First-principles data

chlorinated m-HfO2(-111) with 2.3 singly coordinated and 6.9 bridging Cl per nm², one impact of a neutral 50 eV Ar atom, incident along the normal, aimed at a point 0.1 Å from the highest Hf atom, on a line that passes 0.10 Å from Hf at the top and 1.27 Å from O 1.5 Å below the top, slab at 0 K, depths below the host's highest atom, negative above it; r2SCAN molecular dynamics (remark: one trajectory, not a mean); distance from the projectile to the nearest atom at 0.8 fs 3.71 angstrom; distance from the projectile to the nearest atom at 5 fs 3.18 angstrom; distance from the projectile to the nearest atom at 9.2 fs 2.72 angstrom; distance from the projectile to the nearest atom at 13.4 fs 2.35 angstrom; distance from the projectile to the nearest atom at 17.8 fs 2.15 angstrom; distance from the projectile to the nearest atom at 22.7 fs 1.58 angstrom
unpassivated a-InGaZnO4, one impact of a neutral 15 eV Ar atom, 0° incidence, aimed 0.1 Å from the midpoint of the widest opening between the uppermost atoms, line of flight 1.13 Å from an O atom lying 1.8 Å beneath the top and 1.83 Å from a Zn atom lying 2.4 Å beneath the top, T_slab = 0 K, depths below the topmost host atom (negative above); r2SCAN molecular dynamics (remark: one trajectory, not a mean; a learned potential made the glass); distance from the projectile to the nearest atom at 58 fs 2.20 angstrom; distance from the projectile to the nearest atom at 87.4 fs 2.25 angstrom; distance from the projectile to the nearest atom at 165.4 fs 2.80 angstrom; distance from the projectile to the nearest atom at 228.4 fs 3.59 angstrom; distance from the projectile to the nearest atom at 270.4 fs 4.26 angstrom